DFT results

Within HSE06, USb2 (space group P4/nmm) (remark: not the ground state) is found to have a DOS within ~0.2 eV of EF of 0.301 states/eV per atom and a maximum atom-resolved spin moment of 1.992 μB. In the lab, it shows an ordered moment of 1.9 μB (ZrSiS type, for U).

Hf1 In1 Zr2 (space group P4/mmm, No. 123) was studied in LDA, where its DOS within ~0.2 eV of EF equals 0.731 states/eV per atom.

L12 PtCu3 (+2% biaxial strain in the (110) plane) was studied in TM, where its DOS within ~0.2 eV of EF equals 0.462 states/eV per atom.

Cu1 N2 Zr1 (space group P3m1, No. 156) was studied in BLYP, where its DOS within ~0.2 eV of EF equals 1.019 states/eV per atom and its mean Fermi speed equals 2.251 10⁵ m/s.

ε-Ag3Sn (space group Pmmn) (+3% shear strain between [010] and [001]) was studied in r²SCAN, where its DOS within ~0.2 eV of EF equals 0.269 states/eV per atom, its E(ε) − E(0) equals 1.427 meV per atom and its τ equals 0.790 GPa.

9R copper was studied in HSE06, where its DOS within ~0.2 eV of EF equals 0.233 states/eV per atom and its mean Fermi speed equals 13.35 10⁵ m/s.

As2 O2 Te1 (space group I4/mmm, No. 139) was studied in r²SCAN, where its DOS within ~0.2 eV of EF equals 0.133 states/eV per atom.

sodium titanium disulfide (NaTiS2) (space group P-3m1, No. 164) was studied in r²SCAN, where its DOS within ~0.2 eV of EF equals 0.644 states/eV per atom, its mean Fermi speed equals 3.000 10⁵ m/s, its GH equals 43.34 GPa, its polycrystalline Young's modulus (Hill) equals 107.0 GPa, its C11 equals 133.2 GPa and its C12 equals 38.60 GPa.

Sb5 Ti1 Y4 (space group I4/m, No. 87) was studied in mBEEF, where its DOS within ~0.2 eV of EF equals 0.465 states/eV per atom.

Co2 Ga2 Y1 (space group I4/mmm, No. 139) was studied in MGGAC, where its DOS within ~0.2 eV of EF equals 0.489 states/eV per atom.

Within AM05, Hf1 La2 Pt4 Sc2 Zr1 (space group C222, No. 21) (+6.75% shear strain between [100] and [001]) is found to have a DOS within ~0.2 eV of EF of 0.929 states/eV per atom.

Within LDA, Hf2 N4 Ti1 Zr1 (space group C2/m, No. 12) is found to have a DOS within ~0.2 eV of EF of 0.366 states/eV per atom.

CsCl-type CoSi (space group Pm-3m) (+1.6% uniaxial strain along [001], other dimensions held) was studied in WC, where its DOS within ~0.2 eV of EF equals 0.865 states/eV per atom, its mean Fermi speed equals 2.565 10⁵ m/s, its spin polarisation near the Fermi level equals -55.53 % and its maximum atom-resolved spin moment equals 0.518 μB.

Cu1 Ni1 Pd1 Si3 Y3 (space group P-6, No. 174) was studied in MS1, where its DOS within ~0.2 eV of EF equals 0.284 states/eV per atom.

Within rev-vdW-DF2, S1 Se1 Ti1 (space group Cm, No. 8) is found to have a DOS within ~0.2 eV of EF of 0.498 states/eV per atom.

Cu1 Ge2 Mn1 Sr1 (space group I-4m2, No. 119) (+1% uniaxial strain along [001]) was studied in PBEsol, where its DOS within ~0.2 eV of EF equals 0.531 states/eV per atom, its spin polarisation near the Fermi level equals -3.84 %, its maximum atom-resolved spin moment equals 3.178 μB, its MAE (positive for easy axis) equals -0.009 meV per atom, its volumetric magnetocrystalline anisotropy Kmc (positive for easy axis, negative for easy plane) equals -0.075 MJ/m³ and its orbital magnetic moment of the most magnetic element equals 0.013 μB.